Calculated properties

Task: estimate the r²SCAN+rVV10 result for the (0001) surface of 1T-SiTe2 (P-3m1).
Answer: E_surf 0.16 J m-2

Q: What does r2SCAN give for a (111)-oriented cubic ScAg₂Cd surface (Fm3̄m)?
A: The E_surf is 1.29 J m-2.

Task: estimate the r2SCAN result for a (102)-oriented tetragonal zinc indium selenide surface (I4̄).
Answer: E_surf 0.51 J m-2

Q: What does r2SCAN give for the (312) surface of SrAu4Cd2 (I4/mmm)?
A: The E_surf is 0.82 J m-2.